With r²SCAN+D3(BJ), we obtain for Ge2STeSe2 (#8) a mass density of 4.179 g/cc, a mean nearest-neighbor separation of 2.344 Å, an a of 11.15 Å, a unit-cell edge length b of 6.156 Å, a unit cell dimension c of 6.352 Å and a lattice angle β of the conventional cell of 122.5 deg.
Calculations on AuGeAs (#156) with PBEsol yield an a of 3.650 Å, a unit cell dimension c of 4.865 Å, a mass density of 10.19 g/cc and a mean nearest-neighbor separation of 2.641 Å.
Calculations on Ru3NbTaLa (#139) with r²SCAN+SOC yield a V/N of 18.0 Å3/atom.
Calculations on Ga2AsPSe6Te2 (#1) with PET-MAD-S 1.6 (machine-learned potential) (remark: doubtful: it relaxed to a cell whose proportions differ from the given one's by over 8%) yield a V/N of 28.9 Å3/atom.
Calculations on Re2SSeTe2 (#156) with HSE06+D3(BJ) yield a V/N of 20.5 Å3/atom.
Calculations on WTiS2Te2 (#156) with r²SCAN+D3(BJ) yield a min. optical phonon freq. at Γ (imag. as negative) of 23.61 cm^-1.
With SOGGA11, we obtain for Pt2Nb (#71) (-1.6% isotropic strain within the (001) plane) a min. optical phonon freq. at Γ (imag. as negative) of 108.6 cm^-1.
Calculations on LiFeBr4 (I-4) with r2SCAN (remark: without LO-TO splitting) yield a highest-frequency Γ mode without LO–TO splitting of 303 cm^-1.